[PBEsol] zinc blende GaN with Sr on 25% of the cation sites and Sn on 25% of the cation sites, stress-free, one quasi-random Ga24Sr12Sn12N48 cell (remark: not checked against measurements): a = 4.867 Å
[HSE06 + one-dimensional multiphonon theory] monoclinic HfO2, molybdenum substitutional on hafnium, net spin 1 μB at charge -3 and 0 μB at charge -4, in a metastable form at charge -3 (remark: one charge is never the lowest (negative U); the repulsion is overstated; such values missed their lab check badly, and real capture can be far faster): direct non-radiative multiphonon capture cross-section for electrons at 300 K, defect initially in charge state -3 = 4.6e-23 cm², direct non-radiative multiphonon capture cross-section for electrons at 450 K, defect initially in charge state -3 = 1.2e-21 cm², direct multiphonon electron capture coefficient at 300 K for the defect in charge state -3 = 4.3e-16 cm³/s, E_a of the electron capture cross section around 300 K, defect initially in charge state -3 = 0.23 eV